Calculated properties

- Ag4Cu in Pmmm, orthorhombic, (110) facet, d_slab = 9.1 Å: HSE06 hybrid DFT electron work function 4.3 eV
- Ga3Al2P2Sb3 in Cm, monoclinic, (010) facet, d_slab = 8.3 Å: DFT (PBEsol) E_surf 0.6 J m-2
- SrMg6Al2 in P4/mmm, neutral Sr-on-Mg antisite (site 1 of 3), 72-atom cell, from the pure elements: MS-B86bl (remark: doubtful: it includes the strain energy of another functional's geometry) defect formation energy 1.0 eV
- BaSrAu4, (100)-oriented film, t_film ≈ 7 Å, surface ∥ parent {11-20}_hex, Ni replacing the outermost Au: r2SCAN meta-GGA total magnetic moment per atom 0.3 μ_B/atom
- MgCd4Se2Te3 in Cm: r2SCAN+rVV10 average electron effective mass 0.11 m_0
- Zn6SnO8 in Fm-3m, cubic: AM05 average electron effective mass 0.20 m_0
- Nb3Te in Pm-3n, cubic: r2SCAN+SOC density of states within about 0.4 eV of the Fermi energy 0.497 states/eV per atom
- La2Cu4As2P in C222_1, orthorhombic: HSE06 hybrid DFT density of states within about 0.4 eV of the Fermi energy 0.309 states/eV per atom
- CoPTe in P21/c, (010) surface, 11.5 Å film: r2SCAN+rVV10 electron affinity (EA) 4.9 eV
- CuAgIn4As2Te4 in C222, orthorhombic: DFT (PBEsol) (remark: doubtful: it relaxed to a cell whose proportions differ from the given one's by over 8%) isotropic shear modulus μ (Hill approximation) 19.34 GPa, aggregate Young's modulus Y (VRH) 51.44 GPa, highest Γ-point phonon frequency of the simulation cell 206.2 1/cm, alloy formation enthalpy from the I-4m2 parent compounds CuIn2AsTe2 and AgIn2AsTe2 0.248 meV atom⁻¹, ν_VRH 0.330, longitudinal wave velocity of the polycrystalline aggregate 3.590 km s⁻¹
- Pt3Pd5 in R-3m, rhombohedral, gold-for-palladium substitution (site 3 of 3), 1-in-20 replacement: HSE06 hybrid DFT (remark: doubtful: it includes the strain energy of another functional's geometry) substitutional energy 0.1 eV
- CoO in P63mc, (10-10) surface, 11.7 Å film: r2SCAN meta-GGA (remark: not the ground state) largest on-site spin moment 2.621 μB